Calculated properties

With r2SCAN, we obtain for an O atom (bonded to 1 In, 1 Ga and 1 Zn; to 1 In, 1 Ga and 2 Zn without the defect; 3.20 Å from the defect) at interstitial H (charge -1; as a hydroxyl; nearest metals Ga at 2.5 Å, Ga at 2.5 Å, Zn at 2.6 Å, Zn at 3.0 Å and In at 3.3 Å) in InGaZnO<sub>4</sub> in the amorphous phase (remark: such values missed their lab check; a learned potential made the glass; it may ionize in a larger cell; metals trap two of the electrons, and in HSE06 such forms are almost never as stable as charge +1; includes a lasting rearrangement of the glass) a C_Q(¹⁷O) of 4.82 MHz and a quadrupolar asymmetry parameter η<sub>Q</sub> of 0.48.
Calculations on an O atom (bonded to 2 In and 1 Ga; 2.84 Å from the defect) at interstitial H (charge -1; as H on metal; nearest metals In at 1.8 Å, In at 2.1 Å, Ga at 2.9 Å, In at 3.0 Å and Ga at 3.4 Å) in amorphous oxide with a metal composition of In:Ga:Zn = 2:3:1 with HSE06 on r²SCAN geometries (remark: such values missed their lab check; a learned potential made the glass; usually not the lowest form at this charge; the sign means little, as η is near 1) yield a C_Q(¹⁷O) of -4.21 MHz.
With r2SCAN, we obtain for an O atom (bonded to 4 In; 3.69 Å from the defect) at interstitial H (charge +1; as a hydroxyl; nearest metals In at 2.5 Å, In at 2.5 Å, In at 2.7 Å, In at 2.8 Å and In at 2.9 Å) in In<sub>2</sub>O<sub>3</sub> in the amorphous phase (remark: such values missed their lab check; a learned potential made the glass) a C_Q(¹⁷O) of 1.40 MHz and a quadrupolar asymmetry parameter η<sub>Q</sub> of 0.63.
Calculations on an O atom (bonded to 1 Ga and 2 Zn; to 1 Ga and 3 Zn without the defect; 1.49 Å from the defect) at interstitial H (charge +1; as a hydroxyl; nearest metals Ga at 2.3 Å, Ga at 2.3 Å, Zn at 2.4 Å, Zn at 2.5 Å and In at 2.6 Å) in amorphous In-Ga-Zn oxide (In:Ga:Zn = 2:2:1) with r2SCAN (remark: such values missed their lab check; a learned potential made the glass; includes a lasting rearrangement of the glass; the sign means little, as η is near 1) yield a C_Q(¹⁷O) of -3.42 MHz and a quadrupolar asymmetry parameter η<sub>Q</sub> of 0.93.
With HSE06 on r²SCAN geometries, we obtain for an O atom (bonded to 2 Ga and 1 Zn; 2.58 Å from the defect) at an O vacancy (charge 0; the missing O was bonded to 2 In, 1 Ga and 1 Zn; nearest metals In at 1.8 Å, In at 1.9 Å, Ga at 2.2 Å, Zn at 2.5 Å and Ga at 3.6 Å) in amorphous oxide with a metal composition of In:Ga:Zn = 1:3:2 (remark: such values missed their lab check; a learned potential made the glass; the sign means little, as η is near 1) a C_Q(¹⁷O) of -4.74 MHz.
With HSE06 on r²SCAN geometries, we obtain for an O atom (bonded to 2 Ga and 1 Zn at 1.85 to 1.96 Å) in amorphous In-Ga-Zn oxide (In:Ga:Zn = 1:2:1) (defect-free, quenched sample 1) (remark: such values missed their lab check; a learned potential made the glass) a C_Q(¹⁷O) of 4.92 MHz.
With r2SCAN, we obtain for an O atom (bonded to 1 Ga and 2 Zn; to 2 Ga and 1 Zn without the defect; 3.24 Å from the defect) at an O vacancy (charge +2; the missing O was bonded to 1 In, 1 Ga and 2 Zn; nearest metals Zn at 2.4 Å, In at 2.5 Å, Zn at 2.7 Å, Zn at 2.9 Å and Ga at 3.0 Å) in amorphous oxide with a metal composition of In:Ga:Zn = 1:1:2 (remark: such values missed their lab check; a learned potential made the glass; includes a lasting rearrangement of the glass) a C_Q(¹⁷O) of 4.90 MHz and a quadrupolar asymmetry parameter η<sub>Q</sub> of 0.50.
With HSE06 on r²SCAN geometries, we obtain for an O atom (bonded to 3 In; 3.05 Å from the defect) at interstitial H (charge -1; as a hydroxyl; nearest metals Zn at 2.4 Å, Zn at 2.4 Å, Zn at 2.6 Å, In at 2.6 Å and In at 2.7 Å) in amorphous oxide with a metal composition of In:Ga:Zn = 3:1:2 (remark: such values missed their lab check; a learned potential made the glass; it may ionize in a larger cell; metals trap two of the electrons, and in HSE06 such forms are almost never as stable as charge +1) a C_Q(¹⁷O) of 6.34 MHz.
Calculations on an O atom (bonded to 2 In and 2 Zn; 3.02 Å from the defect) at an O vacancy holding one H (charge +1; as H on metal; the missing O was bonded to 2 In and 2 Zn; nearest metals In at 1.9 Å, Zn at 1.9 Å, In at 2.4 Å, Zn at 2.4 Å and Zn at 3.7 Å) in amorphous oxide with a metal composition of In:Ga:Zn = 2:1:3 with LAK on r²SCAN geometries (remark: such values missed their lab check; a learned potential made the glass) yield a C_Q(¹⁷O) of -2.23 MHz.
With HSE06 on r²SCAN geometries, we obtain for an O atom (bonded to 1 In and 3 Zn; 3.02 Å from the defect) at interstitial H (charge -1; as H on metal; nearest metals Zn at 1.6 Å, Zn at 1.9 Å, Zn at 2.6 Å, Zn at 2.8 Å and Zn at 2.9 Å) in amorphous oxide with a metal composition of In:Ga:Zn = 1:1:4 (remark: such values missed their lab check; a learned potential made the glass; usually not the lowest form at this charge; includes a lasting rearrangement of the glass) a C_Q(¹⁷O) of 2.35 MHz.
With HSE06 on r²SCAN geometries, we obtain for an O atom (bonded to 1 In and 2 Ga; 2.90 Å from the defect) at an O vacancy holding one H (charge +1; as H on metal; the missing O was bonded to 2 In, 1 Ga and 1 Zn; nearest metals Ga at 2.0 Å, In at 2.3 Å, In at 2.5 Å, Zn at 2.5 Å and In at 3.4 Å) in amorphous oxide with a metal composition of In:Ga:Zn = 5:1:3 (remark: such values missed their lab check; a learned potential made the glass) a C_Q(¹⁷O) of 5.71 MHz.